First-principles data

r²SCAN-D4//ωB97X-D3(BJ) run on gaseous SiH2(NSi2H6), name: (disilylamido)dihydridosilicon (remark: not checked against measurements) finished: vertical ionization potential = 7.82 eV, ionization energy (adiabatic) = 6.78 eV, vertical electron affinity EA_v = 0.75 eV, adiabatic electron affinity (AEA) = 1.60 eV, VDE of the anion = 2.39 eV
B2GP-PLYP-D3(BJ)//ωB97X-D3(BJ) run on gaseous SnMe2(tBu), name: (tert-butyl)dimethyltin (remark: not checked against measurements) finished: vertical ionization potential = 6.93 eV, ionization energy (adiabatic) = 6.14 eV, vertical electron affinity EA_v = 1.04 eV, adiabatic electron affinity (AEA) = 1.67 eV, VDE of the anion = 2.04 eV
CCSD(T)//ωB97X-D3(BJ) run on gaseous W(OH)2, name: dihydroxotungsten (remark: not checked against measurements; a ground state's spin is unsure) finished: vertical ionization potential = 7.02 eV, ionization energy (adiabatic) = 6.99 eV, adiabatic electron affinity (AEA) = 0.52 eV
ωB97M-V//ωB97X-D3(BJ) run on gaseous MoO2(OEt), name: ethoxodioxomolybdenum (remark: not checked against measurements) finished: vertical ionization potential = 8.93 eV, ionization energy (adiabatic) = 8.60 eV, vertical electron affinity EA_v = 1.67 eV, adiabatic electron affinity (AEA) = 1.91 eV, VDE of the anion = 2.02 eV